Calculated properties

According to RPBE on rescaled r²SCAN geometries, the bound O–vacancy pair, with the vacancy on the Si site, in VSi2 (P6_222, no. 180) (remark: not checked against measurements) has a log10 of the vacancies per host atom needed to trap half of the O (100 °C) of -25.6, a log10 of the vacancies per host atom needed to trap half of the O (400 °C) of -14.3 and a log10 of the vacancies per host atom needed to trap half of the O (800 °C) of -9.0.

According to r²SCAN on HSE06 geometries, the Y–F complex (YZr–FO) in m-ZrO2 (charge +1, spin 1/2, on the O site with 3 Zr at a mean 2.09 Å, about C1 symmetry, nucleus: Zr with 7 O at 2.05 to 2.28 Å, 2.18 Å from the atom with the most spin) (remark: the isotropic part is numerically unsure by about 3 MHz; the isotropic part lacks core polarization; in a test radical the isotropic part was over 25% off the all-electron value) has an isotropic ⁹¹Zr hyperfine coupling a of 8.86 MHz.

At the r²SCAN+rVV10 level, a C atom (in a molecule with no bond to the surface; bonded to 2 C and Si) of intact adsorbed SiPh(OMe)3 on β-Si3N4(0001) slab terminated by 6.0 NH2 and 6.0 NH per square nanometer of surface (areal coverage of 0.67 per square nanometer) shows a bond length C-C of 1.40 Å, a bond length C-Si of 1.85 Å and a height above the adsorbate-free surface's top heavy atom of 3.4 Å.

According to RPBE//rev-vdW-DF2, the reaction 5 Ta(CH3)3Cl2(g) + 25/3 NH3(g) → Ta5N6(s) + 7/6 N2(g) + 15 CH4(g) + 10 HCl(g) (remark: this method missed its lab check, putting depositions too far uphill) has an electronic reaction energy of -8.83 eV, a reaction free energy with each gas at 1 bar (200 °C) of -15.86 eV, a reaction free energy with each gas at 1 bar (300 °C) of -17.04 eV and a reaction free energy with each gas at 1 bar (400 °C) of -18.20 eV.

According to DD-PBE0 on HSE06 geometries, In on Hf's site next to interstitial H in monoclinic HfO2 (P21/c) (charge -1, spin 1/2, about C1 symmetry) (remark: this charge is never the stable one) has a net spin on all the H atoms of 0.01 electrons, a net spin on all the Hf atoms of 0.63 electrons, a net spin on all the In atoms of 0.00 electrons and a net spin on all the O atoms of 0.36 electrons.

According to ωB97M-V/SMD//B3LYP-D4, Ge-O bond breaking by OH⁻(aq) in GeO2 modeled as a Ge(OGeH3)2(OH)-OGeH3 cluster (3 added explicit waters, c(etchant) = 1 mol/L, along the associative path) (remark: this method missed its lab check) has a Gibbs energy barrier at 25 °C (largest rise from the reactants or any minimum reached first) of 40.6 kJ/mol, a log10 of the Eyring rate per bond in s⁻¹ (25 °C, 1 mol/L of etchant) of 5.7 and a log10 of the second-order Eyring rate constant per bond in L mol⁻¹ s⁻¹ (25 °C, dilute limit) of 6.3.

At the binary-encounter-Bethe (BEB) theory on G0W0 levels//ωB97X-D3(BJ) level, gaseous Pd(OAc) (name: (acetato)palladium) (remark: not checked against measurements) shows a peak total electron-impact ionization cross section of 15.1 Å² and an electron energy at the peak of the ionization cross section of 84 eV.

At the HSE06 on r²SCAN geometries level, an O atom (bonded to 2 In and 2 Ga at 1.89 to 2.42 Å) in amorphous In-Ga oxide (In:Ga = 2:1) (defect-free, quenched sample 8) (remark: such values missed their lab check; a learned potential made the glass) shows a quadrupole coupling C_Q of ¹⁷O of 2.50 MHz.

At the DFT-HSE06 level, a Fe-on-La substitution (FeLa) in A-type La2O3 (total spin moment of 5 μB in the 0 charge state and 4 μB in the -1 charge state) (remark: such energies were too low in their lab check) shows a vertical emission energy if radiative (electron capture at charge 0) of 0.82 eV and a vertical photoionization energy (electron release from charge -1) of 3.94 eV.

According to r²SCAN+rVV10 on rescaled rev-vdW-DF2 geometries, F out-diffusion at the Al-terminated (110) face of γ-TiAl (indices of the four-atom cell, the most weakly bound atom of an adsorbed layer of 10.2 F atoms/nm² (7 per cell), with the others left on the surface, from its most stable site up to 2.15 Å deep to that on the surface) (remark: not checked against measurements; the slab may have a lower magnetic state; metastable, as a structure with another adatom moved lies lower; a lower route may have been missed; not the effective barrier, as the route passes a lower minimum that would trap the atom) has an energy of the saddle point relative to the starting site (without zero-point energy) of 0.07 eV.

According to DFT-PBEsol, Sr-substituted polar orthorhombic Hf0.5Zr0.5O2 with Sr on 3.12% of cation sites and 1.56% of the O sites vacant to compensate it (in-plane cell vectors of the polar phase's (001) plane scaled by -2% biaxial strain, own orientation of lowest energy, one special quasi-random Zr16Hf15SrO63 cell) (remark: not checked against measurements) has an energy relative to the polar Pca21 film of -23.2 meV per formula unit.

At the PBEsol on HSE06 geometries level, a vanadium-on-Al substitution in AlN (charge +1, spin 1/2, about Cs symmetry, nucleus: Al with 4 N at 1.88 to 1.92 Å, 3.12 Å from the atom with the most spin) (remark: not a gapped ground state in this method; sensitive to the k-mesh) shows a quadrupole coupling eQVzz/h of ²⁷Al of 3.83 MHz and a net spin on the atom (in its Voronoi cell) of 0.004 electrons.

At the harmonic transition-state theory on RPBE//rev-vdW-DF2 level, the bond-breaking step CH3OH* → CH2OH* + hydrogen adatom on ruthenium (10-15) with a preadsorbed CO density of 8.9 nm⁻² (1.35 nm² of surface per periodic cell) (remark: the barrier may be too high, as the path starts above the reactants' lowest state; the layer rearranges into a higher form than its reference, and a lower one may exist; the search may have missed a lower arrangement of the layer) shows a log10 of the backward rate constant in s⁻¹ (300 °C, per site at unit coverages) of 10.4.

According to DFT-r2SCAN, a free-standing (11-20) slab, 0.61 nm thick, of Cu2Al3 (P-3m1, no. 164) (3-layer slab) has a density of states at the Fermi level of 0.268 states/(eV atom).

According to r²SCAN on HSE06 geometries, a Cr-on-Sn substitution (CrSn) in rutile SnO2 (P4_2/mnm, no. 136) (charge 0, spin 1, about D2h symmetry, nucleus: O with 3 Sn at 2.05 to 2.06 Å, 3.63 Å from the atom with the most spin, mean of 4 alike) (remark: in a test radical the isotropic part was over 25% off the all-electron value) has an isotropic ¹⁷O hyperfine coupling a of -0.25 MHz and an axial ¹⁷O hyperfine coupling b (A∥ = a + 2b) of -0.11 MHz.

At the DD-PBE0 on HSE06 geometries level, the H–Mg complex (H_i–Mg_Ti) in rutile TiO2 (charge 0, spin 1/2, about C1 symmetry, nucleus: O with 3 Ti at 1.93 to 1.99 Å, 2.72 Å from the atom with the most spin) (remark: this charge is never the stable one) shows an isotropic ¹⁷O hyperfine coupling a of -7.24 MHz, an axial ¹⁷O hyperfine coupling b (A∥ = a + 2b) of -6.62 MHz, a quadrupole coupling eQVzz/h of ¹⁷O of 1.61 MHz and a net spin on the atom (in its Voronoi cell) of 0.038 electrons.

At the DFT-HSE06 level, Mo on Si's site in Si2CN4 (Aea2) shows a highest stable charge of 2 e.

At the RPBE ΔSCF on r²SCAN+rVV10 geometries level, a Ga atom (in C2H6Ga; bonded to 2 C, and to N and Ti of the surface) of the adsorbed product of the step GaMe3 → GaMe2* + Me* on bare TiN(100) (coverage 0.86 per nm²) (remark: its lab check passed, but had no case like this; the program warned about the relaxation's electronic state; its calibration, in a metal, may not carry over; the product may have lower forms) shows a core-level Ga 2p3/2 binding energy (from the Fermi level, calibrated to one measured line) of 1116.20 eV.

According to rev-vdW-DF2, a bilayer of HfSSe (S-Hf-Se from the bottom) on HfS2 in AbC BcA stacking (sites lettered from the bottom, anions in capitals, strained to a common lattice) (remark: not checked against measurements) has a valence band maximum relative to the vacuum above of -5.831 eV and a conduction band minimum relative to the vacuum above of -5.405 eV.

At the PBEsol on r²SCAN geometries level, gold impurity atoms dissolved in Ta2C (P-3m1, no. 164) (chemical potentials bounded by the elemental phases or spontaneous vacancy formation, competing compounds not considered) (remark: the same calculation in r2SCAN missed its lab check) shows an equilibrium activation energy of diffusion by Ta vacancies, from its most stable site (Ta-rich) of 7.53 eV and an equilibrium activation energy of diffusion by Ta vacancies, from its most stable site (C-rich) of 6.53 eV.

At the DD-r²SCAN level, the vacancy–Sn complex (VGa–SnGa) in InGaZnO4 (P2/m, no. 10) (ordered-cation model, N↑ − N↓ equivalent to 1 μB at q = -1 and 0 μB at q = -2) (remark: one charge is never the lowest (negative U); such barriers missed their lab check, and real ones can be far lower) shows a classical capture barrier from the configuration-coordinate curves (electron capture at charge -1) of 0.11 eV, a Marcus capture barrier (electron capture at charge -1) of 0.18 eV and a Marcus capture barrier (hole capture at charge -2) of 0.12 eV.

At the DD-PBE0 on HSE06 geometries level, the Sc–F complex (ScHf–FO) in HfZrO4 (Pc, no. 7) (polar orthorhombic phase, Hf and Zr in alternate (001) planes, charge -1, spin 1/2, on the O site with 2 Hf and 1 Zr at a mean 2.11 Å, about C1 symmetry, nucleus: Zr with 7 O at 2.02 to 2.30 Å, 3.52 Å from the atom with the most spin) (remark: not checked against measurements) shows a quadrupole coupling eQVzz/h of ⁹¹Zr of 23.5 MHz.

According to r²SCAN ΔSCF, a Ga atom (neighbours O at 1.83, 1.84 and 1.89 Å; H at 1.56 Å; nearest metal Ga at 3.12 Å; 1.5 Å from the defect) at an O vacancy holding two H (charge +2; as one H on metal and a hydroxyl; the missing O was bonded to 3 Ga; nearest metals Ga at 1.5 Å, Zn at 2.9 Å, Ga at 3.0 Å, Ga at 3.0 Å and Ga at 3.0 Å) in amorphous multicomponent oxide with In, Ga and Zn cations in a mole ratio of 1:4:1 (remark: not checked against measurements; a learned potential made the glass; includes a lasting rearrangement of the glass; without the cell's charged background, about 0.2 eV higher per unit of positive charge) has a core-level Ga 2p binding-energy shift (relative to its element's mean in the defect-free film) of -0.31 eV.

At the harmonic transition-state theory on rev-vdW-DF2 level, the reaction MoCp2Cl2* → Mo(cyclo[CCHCHCHCH])CpCl2* + H* on Mo(110) precovered with 6.8 Cl per nm² (1.75 nm² of surface per periodic cell) (remark: this method missed its lab check on clean surfaces' barriers; any barrier to entering the layer is left out; may be too fast, as any rise to the separated fragments isn't counted) shows a log10 of the reaction probability per collision from the gas (300 °C, if the layer doesn't block it) of 0.0.